Simulation summary

formula, symmetry, case, theory, result
Mg3RuO6, R-3, -, r²SCAN, lattice parameter along the a axis 8.557 Å; cell length c 10.11 Å
orthorhombic RuSrO3, "C2221, No. 20", -, PBEsol, electronic DOS in a window of about ±0.4 eV centered on the Fermi energy 0.603 states/eV per atom
TaAlCo4, F-43m, -, r²SCAN, lattice parameter along the a axis 6.572 Å; mass per unit volume 10.38 g/cc; ⟨dNN⟩ 2.442 Å; average nearest-neighbor distance around Co (CN = 6) 2.324 Å
triclinic WMnO4, "P-1, No. 2", "Cu_Mn center, 1 in 6", HSE06, energy of substitution 3.65 eV